formula	symmetry	system	functional	remark	result
MgZnSiO4	Imma	-	GGA-PBEsol	-	hole mass (harmonic mean over directions) 1.119 m_e
Nb2OC	Imm2	neutral vacancy on the oxygen sublattice, supercell size: 36 atoms	GGA-PBEsol	-	mean outward shift of the defect site's first shell of neighbours 0.003 Å; largest shift of a host atom 0.022 Å
SnGeBi4Se4Te4	-	sheet	GGA-PBEsol	doubtful	ionization energy 4.93 eV
MgZnSSe	P3m1	(11-20) face, 6.0 Å thick film	GGA-PBEsol	-	electron affinity 3.39 eV
CoPt	-	(11-20) film, about 8 Å thick ({110} on the underlying cubic axes), with Ir for the outermost Co	optB88-vdW	-	density of states within about 0.2 eV of the Fermi level 1.393 states/eV per atom; spin polarisation near the Fermi level -27.72 %; largest spin moment on one atom 1.798 μB
P2Se3	P2_1/c	sheet, 3 ML	PBE+D4	-	electron affinity 3.72 eV
HfPtSe3Te	Pm	sheet, 2 layers	LDA	-	density of states within about 0.2 eV of the Fermi level 0.231 states/eV per atom
Fe2CoNi	Cm	(010) surface, 6.3 Å film	r2SCAN+rVV10	-	magnetic moment 2.13 μB per atom
ordered Ge0.5Si0.5O2	Cmmm	(010) face, 9.2 Å thick film	PBE+D3(BJ)	-	ionization energy 7.50 eV
Bi2Sb2Se3Te3	Cm	(010) surface, 6.3 Å film	PBE+D3	doubtful: it includes the strain energy of another functional's geometry	surface energy 0.43 J/m²
rubidium cadmium mercury arsenide RbCd3HgAs3	Pmm2	-	MACE-MPA-0 (machine-learned potential)	-	shear modulus (Hill average) 8.32 GPa; Young's modulus (Hill average) 22.14 GPa; highest zone-centre vibration of the computed cell 161.5 cm⁻¹; Poisson's ratio (Hill average) 0.330; longitudinal speed of sound in a polycrystal 2.295 km/s; transverse speed of sound in a polycrystal 1.156 km/s
Cu	-	(110) film, about 10 Å thick, with Fe for the outermost Cu	LDA	-	theoretical band gap 0.00 eV